Simulation summary

Sc3CoC4 (Immm, orthorhombic) | optB86b-vdW | theoretical energy band gap: 0.0 eV [expt.: band gap = 0 eV (a metal, no gap)]
AuCl (aurous chloride), 2D form, -1% biaxial strain in its plane | HSE06 | theoretical energy band gap: 3.4 eV